Calculated properties

Task: estimate the r2SCAN result for half-Heusler NbRuSb [F-43m].
Answer: vibrational free energy (50 K) 34 meV/atom, vibrational free energy (100 K) 31 meV/atom, vibrational free energy (200 K) 15 meV/atom, vibrational free energy (298 K) -12 meV/atom, vibrational free energy (600 K) -137 meV/atom and vibrational free energy (1000 K) -361 meV/atom

Q: What does r2SCAN give for Hf3Ni4Sb2As2 [I-42m, No. 121] (temperature: 300 K)?
A: The lattice thermal conductivity (a) is 6.7 W/(m K), the lattice thermal conductivity (b) is 6.7 W/(m K) and the lattice thermal conductivity (c) is 6.2 W/(m K).